First-principles data

| formula | symmetry | case | method | calculated lowest direct bandgap [eV] |
|---|---|---|---|---|
| orthorhombic Ba$_{2}$ZrTiO$_{6}$ | Pmm2 | at the lattice parameters of Pb$_{2}$ZrTiO$_{6}$ | HSE | 3.904 |